DFT results

With r2SCAN+rVV10, we obtain for MnHg$_3$S$_2$F$_6$ (P$\bar{3}$m1) an average volume per atom of 17.6 Å3/atom.

Calculations on K$_2$TiO$_3$ (potassium metatitanate) (Cmcm) with HSE06 yield a magnetic moment of 0.00 μB/atom.